DFT results

Crystal & Space group & System & Functional & Remark & Result \\
\hline
Fe6Co5Ni & P-3m1 & (10-10) surface, 10.3 Å film & HSE06 & - & DOS within ~0.2 eV of E$_{F}$ 0.168 states/eV per atom; spin polarisation near the Fermi level 31.33 % \\
Sc$_{2}$InN & - & (10$\bar{1}$0)-oriented slab, thickness ≈ 14 Å, indices referred to the ordered cell, Tl substituted for the outermost In & HISS & - & DOS within ~0.2 eV of E$_{F}$ 0.471 states/eV per atom \\
NiSe & R-3m & sheet, 1 layer & HSE06+D3(BJ) & - & DOS within ~0.2 eV of E$_{F}$ 0.515 states/eV per atom \\
Zr$_{4}$CoPt(100) slab & I422, no. 97 & thickness t = 6.5 Å & r2SCAN+rVV10 & - & DOS within ~0.2 eV of E$_{F}$ 1.153 states/eV per atom \\
BaFeSi$_{3}$(100) slab & I4mm, no. 107 & thickness t = 10.6 Å & PBEsol & - & DOS within ~0.2 eV of E$_{F}$ 0.751 states/eV per atom; spin polarisation near the Fermi level -29.86 %; largest local magnetic moment (spin contribution) 2.104 μB \\
WRu$_{2}$Si(110) slab & P4/mmm, no. 123 & thickness t = 6.0 Å & MVS & - & DOS within ~0.2 eV of E$_{F}$ 0.692 states/eV per atom \\
GdCu & Pm$\bar{3}$m, no. 221 & - & PBEsol & - & DOS within ~0.2 eV of E$_{F}$ 0.856 states/eV per atom; average electron speed at the Fermi level 4.400 10⁵ m/s; spin polarisation near the Fermi level 2.40 %; largest local magnetic moment (spin contribution) 7.025 μB \\
Nb$_{2}$RhAu$_{2}$(110) slab & Immm, no. 71 & thickness t = 9.3 Å & rVV10 & - & DOS within ~0.2 eV of E$_{F}$ 0.855 states/eV per atom \\
MgPt$_{2}$Ga(11$\bar{2}$0) slab & P6$_{3}$/mmc, no. 194 & thickness t = 10.6 Å & HSE06 & doubtful & DOS within ~0.2 eV of E$_{F}$ 0.329 states/eV per atom \\
MoVSe$_{4}$ & Pm, no. 6 & freestanding sheet, 1-layer-thick film & TM & - & DOS within ~0.2 eV of E$_{F}$ 0.625 states/eV per atom \\
BaSrAl2 & Cmcm & (110) surface, 13.1 Å film & PBEsol & - & DOS within ~0.2 eV of E$_{F}$ 0.999 states/eV per atom \\
AgNiO$_{2}$ & - & (001)-oriented slab, thickness ≈ 7 Å, indices referred to the ordered cell, Au substituted for the outermost Ag & PBEsol & - & DOS within ~0.2 eV of E$_{F}$ 0.314 states/eV per atom; spin polarisation near the Fermi level 20.27 %; largest local magnetic moment (spin contribution) 0.707 μB \\
HfZr$_{2}$TiN$_{4}$(010) slab & C2/m, no. 12 & thickness t = 6.3 Å & r2SCAN+D3(BJ) & - & DOS within ~0.2 eV of E$_{F}$ 0.470 states/eV per atom \\
Rh$_{4}$Ni(100) slab & I4/m, no. 87 & thickness t = 8.8 Å & r2SCAN+rVV10 & - & DOS within ~0.2 eV of E$_{F}$ 1.628 states/eV per atom \\
Ni$_{5}$Al(001) slab & Pmmn, no. 59 & thickness t = 9.9 Å & LDA & - & DOS within ~0.2 eV of E$_{F}$ 1.391 states/eV per atom; spin polarisation near the Fermi level -45.22 %; largest local magnetic moment (spin contribution) 0.482 μB \\
RhZn$_{2}$Ga(11$\bar{2}$0) slab & P6$_{3}$/mmc, no. 194 & thickness t = 10.4 Å & r2SCAN & - & DOS within ~0.2 eV of E$_{F}$ 0.397 states/eV per atom \\